DFT results

crystal & system & theory & remark & C_Q (e²qQ/h) of ¹⁷O [MHz] \\
\hline
InGaZnO$_4$ (amorphous, quench rate = 270 K/ps) & O atom (bonded to 1 In, 1 Ga and 2 Zn; 2.82 Å from the defect) at interstitial H (charge -1; as H on metal; nearest metals Zn at 1.7 Å, Zn at 1.7 Å, Zn at 2.4 Å, Zn at 2.5 Å and Zn at 3.0 Å) & LAK on r2SCAN geometries & such values missed their lab check; a learned potential made the glass; usually not the lowest form at this charge & 3.38 \\